First-principles data

crystal, symmetry, case, functional, result
LaCuP, P63/mmc, -, PET-OMAD-S (machine-learned potential), E_f -1.02 eV per atom
NaAlSe2, I-42d, -1.6% uniaxial strain along [110], HSE06, electron effective mass 0.24 m₀
SnMgNa2SSe3, Cm, -, PBEsol, avg. NN distance at the Mg site (4 neighbors) 2.563 angstrom
GaAu4Ca2Ge3, P-4m2, under uniaxial strain of -0.5% in the [001] direction, PBEsol, calculated energy band gap 0.00 eV
gray antimony (Sb), -, +4.5% shear deformation between [11-20] and [0001], HSE06+D3(BJ), strain energy 11.64 meV/atom; shear stress σs 2.506 GPa
In2B2As3Sb, Fmm2, -, r2SCAN, volume per atom 21.7 Å³ per atom
BeCd2Se2Te, P3m1, -, MACE-MPA-0 (machine-learned potential), bulk modulus 49 GPa
ordered Sn0.5Ge0.5InP2, Fmm2, "(001) biaxial strain, ε = +3%", r2SCAN, calculated energy band gap 0.00 eV
Tl2S, P-3m1, on the lattice of Tl2Se, PBEsol, elastic stiffness c33 14.67 GPa; elastic stiffness c44 14.69 GPa; ν_VRH 0.256; longitudinal wave speed cL in a polycrystal 1.888 km s⁻¹; polycrystalline shear wave velocity 1.081 km s⁻¹; elastic-constant Debye temperature TD 114.0 K
AuIn4P2, C2/m, on the lattice of AuSn4P2, r2SCAN, mean distance to the closest neighbouring atom 2.625 angstrom; average distance from the In site to its first coordination shell 2.791 angstrom
CdPt5Pd2, I4/mmm, -, SOGGA11, volume per atom 15.6 Å³ per atom
Ti3CrC2N2, P3m1, in the CrMo3C2N2 lattice, HISS+SOC, calculated energy band gap 0.00 eV